Calculated properties

transition-state theory on optB88-vdW//r²SCAN+rVV10 run on non-crystalline SiO2 with 4.1 surface OH groups per square nanometer, reaction [C7H5O2]* + Ru(EtCp)2 → EtCp* + [C7H5O2]Ru(EtCp) (Ru(EtCp)2 = bis(ethylcyclopentadienyl)ruthenium) at a full inhibitor layer of benzoic acid (bound by PhCOOH + OH* → C7H5O2* + H2O; 3.4 per nm²), 1.45 nm² supercell, gas pressure 10 Pa (remark: not checked against measurements; from a constrained structure, not a true saddle; one patch of a glass that a learned potential made; the slab has a lower form; with estimated vibrations) finished: lg(k/s⁻¹) for the reaction starting from the adsorbed state, 250 °C = -41.6, log10 of the reaction probability at 250 °C = -50.3
transition-state theory on optB88-vdW//r²SCAN+rVV10 run on clean (0001) facet of Ru, bis(cyclopentadienyl)dimethylhafnium adsorbed on a full inhibitor layer of (dimethylamino)trimethylsilane (bound by SiMe3(NMe2) → SiC5H14N* + ½ H2; 1.9 per nm²), less one molecule per cell,, surface cell area 1.57 nm² (remark: not checked against measurements; the inhibitors move aside, over an unknown barrier; with estimated vibrations) finished: Arrhenius activation energy E_a,des for desorption of the intact molecule, T = 250 °C = 1.27 eV, 150 °C rate constant for desorption as the intact molecule, as log10(k/s⁻¹) = 5.2, 250 °C rate constant for desorption as the intact molecule, as log10(k/s⁻¹) = 8.1, 350 °C rate constant for desorption as the intact molecule, as log10(k/s⁻¹) = 10.1
transition-state theory on optB88-vdW//r²SCAN+rVV10 run on bare TiN(100), Mo(CO)6 adsorbed on a full inhibitor layer of 1,3-dimethylimidazol-2-ylidene (bound by IMe → C5H7N2* + ½ H2; 3.4 per nm²), less one molecule per cell,, 1.78 nm² cell, gas at 10 Pa (remark: not checked against measurements; with estimated vibrations) finished: log10 of the equilibrium fractional coverage of the molecular (non-dissociated) precursor state at 250 °C, ignoring its reactions = -4.2
r²SCAN+rVV10 run on non-crystalline HfO2 with 6.7 surface OH groups per square nanometer, reaction O-H* + Hf(NEtMe)4 → O-Hf(NEtMe)3* + HNEtMe (Hf(NEtMe)4 = tetrakis(ethylmethylamido)hafnium) at a full inhibitor layer of ethanol (bound by EtOH + OH* → C2H5O* + H2O; 5.9 per nm²), surface cell area 1.19 nm² (remark: not checked against measurements; a lower path may exist; from a constrained structure, not a true saddle; one patch of a glass that a learned potential made) finished: transition-state energy relative to the separated reactants = 4.27 eV, shift of the transition-state energy by the inhibitor, inhibited less uninhibited surface, each at its best site = 6.43 eV
transition-state theory on optB88-vdW//r²SCAN+rVV10 run on bare Cu(100), reaction Ru(tmm)(CO)3 → Ru(tmm)(CO)2* + CO* (Ru(tmm)(CO)3 = tricarbonyl(trimethylenemethane)ruthenium), 1.01 nm² cell, gas at 10 Pa (remark: r2SCAN+rVV10 missed its lab check on sticking probabilities; a higher saddle may lie on the way) finished: log10 of the rate constant of the reverse reaction in s⁻¹ at 250 °C = 2.5
r²SCAN+rVV10 run on bare W(110), bis(acetylacetonato)dioxomolybdenum adsorbed on a full inhibitor layer of aniline (bound by aniline → C6H6N* + ½ H2; 2.7 per nm²), 1.48 nm² cell finished: d(O_ads–W_surf), shortest = 1.86 Å, height of the precursor Mo atom above the topmost heavy atom of the undisturbed layer = -1.4 Å, net molecular charge in the adsorbed state (Bader partitioning) = -1.67 e
transition-state theory on r²SCAN+rVV10 run on amorphous WO3 with 4.1 OH per nm² (a model of tungsten's native oxide), carrying the product of MoO2(acac)2 → MoO2(acac)* + acac*, reaction MoO2(acac)* + H2 → MoHO2* + Hacac, 1.46 nm² supercell, gas pressure 10 Pa (remark: not checked against measurements; a structure isn't fully relaxed; one patch of a glass that a learned potential made; the precursor's own reaction is doubtful) finished: base-10 logarithm of the per-site net rate in s⁻¹ at 150 °C, assuming no competing reactions = -11.2, base-10 logarithm of the per-site net rate in s⁻¹ at 250 °C, assuming no competing reactions = -8.2, base-10 logarithm of the per-site net rate in s⁻¹ at 350 °C, assuming no competing reactions = -6.4, base-10 logarithm of the per-site net rate in s⁻¹ at 450 °C, assuming no competing reactions = -5.2